Calculated properties

At the r²SCAN+rVV10 level, the (02-21) face of Ag3SSe3V (R3m) (terminated by V over S, from the bulk band edges) shows an ionization potential of 4.9 eV.